When the gas-phase reaction MoBr4 + NH3 → MoBr3(NH2) + HBr is calculated with r2SCAN-D4//PBE0-D3(BJ) (remark: not checked against measurements; the barrier from the reactants' complex may be much higher), the one-step activation enthalpy at 298 K relative to the separated reactants is 63.5 kJ/mol.

We ran PBEsol ΔSCF on r2SCAN+rVV10 geometries on a Br atom (bonded to 3 Ru of the surface; one of 3 alike) of reacted SiBr4 (split into BrSi (on Ru) and 3 × Br (on Ru)) on clean Ru(0001) (adsorption density 0.99 nm⁻²) (remark: not checked against measurements; other products may be lower) and found that its BE(Br 3d5/2) + Φ(adsorbate-free surface) − BE(Br 3d5/2, Br bonded to Si in SiBr4 gas) is -1.98 eV.

We ran r2SCAN + Boltzmann transport with a constant mean free path on Hf2InC MAX phase (P63/mmc) (r2SCAN structure) (remark: not checked against measurements) and found that its orbital magnetoresistance with the field perpendicular to the current (three-axis average, field × mean free path = 100 T nm) is 1.5 %, its orbital magnetoresistance with the field perpendicular to the current (three-axis average, field × mean free path = 1000 T nm) is 53 %, its orbital contribution to the longitudinal magnetoresistance at Bλ = 100 T nm, averaged over x, y and z is 0.29 % and its orbital contribution to the longitudinal magnetoresistance at Bλ = 1000 T nm, averaged over x, y and z is 5.7 %.

We ran r2SCAN + T-matrix and Boltzmann transport on Ga on C's site in 3C-SiC (F-43m) (charge +2, 3 unpaired electrons, no free-carrier scattering, 1e20 defects/cm³) (remark: this method missed its lab check on dopants that give free carriers; the defect's scattering is probably a little low; leaves out scattering by the defect's spin or reorientation; may not be converged in the phonon mesh) and found that its lattice thermal conductivity at 300 K with a boundary scattering length of 20 nm is 28.6 W/m-K, its lattice thermal conductivity at 300 K with a boundary scattering length of 100 nm is 60.6 W/m-K and its lattice thermal conductivity at 300 K with a boundary scattering length of 1000 nm is 97.9 W/m-K.

We ran RPBE//rev-vdW-DF2 on SiCl3* → SiCl2* + Cl* on the Si/Ti-terminated C54-TiSi2(131) surface (lattice parameters a < b < c) (remark: not checked against measurements) and found that its ΔE of reaction with adsorbates at infinite separation is -1.16 eV.

We ran LC-ωPBE-D3(BJ)/SMD//B3LYP-D4 on the aqueous reaction H2O + H4O6Si4 (SMILES O1[SiH]2O[SiH]3O[SiH]1O[SiH](O2)O3) → H6O7Si4 (SMILES O[SiH]1O[SiH]2O[SiH](O)O[SiH](O1)O2) (undissociated molecules at 1 mol/L in pure water, no explicit solvent) (remark: checked against only a few measurements) and found that its free energy of reaction ΔGr (T = 25 °C) is -52.0 kJ/mol.

We ran PBEsol on NaCl-type MgO with 2 Be substituted for Mg per 16 formula units (one quasi-random cell, (001) film clamped to the lattice of VN, space group P1, pseudocubic axes a ≤ b) (remark: the same calculation in r2SCAN+rVV10 missed its lab check; r2SCAN+rVV10 missed a lab check of how strain shifts anatase's soft mode) and found that its wavenumber of the soft transverse optical phonon polarised along a is 521 cm-1, its polar soft-mode frequency ωSM along b is 187 cm-1, its wavenumber of the soft transverse optical phonon polarised along c is 338 cm-1, its soft-mode dielectric strength normalised to the sum over all polar phonons (E ∥ a) is 0.07, its ratio of the soft-mode dielectric strength to the ionic permittivity along b is 0.11 and its fractional soft-mode contribution to ε_ion along c is 0.16.

When an unsupported (110) film with a thickness of 1.81 nm, made of tetragonal MoSi2 (I4/mmm, #139) (slab of 8 atomic layers, ordered N adlayer (5.6 atoms/nm²) on the top surface) is calculated with r2SCAN, the optimized spacing between layers 1 and 2, counted from the top surface is 2.218 angstrom, the optimized spacing between layers 2 and 3, counted from the top surface is 2.274 angstrom and the optimized spacing between layers 3 and 4, counted from the top surface is 2.265 angstrom.